- gaseous LaCl2(NHMe): PBE0-D3(BJ) electric dipole moment 3.60 D, ε_HOMO -7.10 eV, computed energy difference between the LUMO and the HOMO 5.14 eV, zero-point vibrational correction 142.7 kJ/mol, standard molar entropy at 298 K 406 J/(mol K), wavenumber of the strongest IR-active mode in the harmonic approximation 311 1/cm